First-principles data

Compound & Case & Functional & Remark & Onset of the O K-edge absorption (where the cross-section reaches 0.25 Mb) [eV] & Centroid of the O K-edge absorption (over 528 to 548 eV) [eV] & Peak energy of the O K-edge absorption (1st of 3 peaks) [eV] & Peak energy of the O K-edge absorption (2nd of 3 peaks) [eV] & Peak energy of the O K-edge absorption (3rd of 3 peaks) [eV] \\
\hline
amorphous Ga-Zn oxide (Ga:Zn = 5:1) & O atom (neighbours Ga at 1.81 Å (which has 4 O), Ga at 1.82 Å (4 O), Zn at 2.09 Å (4 O)), defect-free, quenched sample 8, 1 eV broadening, energy scale calibrated to ZnO's measured peak & r2SCAN with half a core hole & such values missed their lab check; a learned potential made the glass & 532.75 & 539.34 & 535.2 & 537.9 & 541.5 \\
a-InGaZnO4 (cooling rate 270 K/ps) & O atom (neighbours Ga at 1.86 Å (which has 4 O), In at 2.25 Å (6 O), In at 2.32 Å (6 O)), quenched structure 5 without defects, reorganized into a lower-energy form, spectrum broadened by 1 eV, energy scale aligned using the measured ZnO peak & r2SCAN with half a core hole & such values missed their lab check; a learned potential made the glass & 531.58 & 537.86 & 533.8 & 535.8 & 539.3 \\